First-principles data

Compound & Symmetry & Case & Functional & Remark & Maximum zone-center phonon frequency (no LO-TO splitting) [1/cm] \\
\hline
Al1 Ca1 Pd1 Si2 & I-4m2, no. 119 & (100) biaxial strain, ε = +3.6% & r2SCAN & without LO-TO splitting & 381 \\
H6 Lu1 Na1 Ru1 & F-43m, no. 216 & - & AM05 & without LO-TO splitting & 1860 \\
Al6 Cu1 Rh1 & Fm-3m, no. 225 & - & HSE03 & without LO-TO splitting & 394 \\
Mg2 Ni1 Sc2 & I4/mmm, no. 139 & +2% equibiaxial strain in (001), other strain components zero & r2SCAN & without LO-TO splitting & 270 \\
Ba2 Bi2 O5 & Ima2, no. 46 & - & MACE-MPA-0 (machine-learned potential) & without LO-TO splitting & 561 \\
Al1 Ga1 Se5 & I-4, no. 82 & 2 GPa & r2SCAN & without LO-TO splitting & 390 \\
Al1 Ga5 P6 & P31m, no. 157 & - & PBEsol & without LO-TO splitting & 430 \\
Cu2 K1 Na1 Se2 & P-3m1, no. 164 & - & PET-OMat-S (machine-learned potential) & without LO-TO splitting & 187 \\
C4 V3 Zr1 & Pm-3m, no. 221 & at the lattice parameters of TaV3C4 & PBEsol & without LO-TO splitting & 843 \\
Bi2 S3 Sb1 Sc6 & C2/m, no. 12 & uniaxial strain ε = +1.6% along [010] & r2SCAN & without LO-TO splitting & 294 \\
PtZnGe4N4 & P42/mcm & - & HISS & without LO-TO splitting & 1234 \\
MgCd2S2Te & P3m1 & +1.5% biaxial strain in the (0001) plane & HSE06 & without LO-TO splitting & 301 \\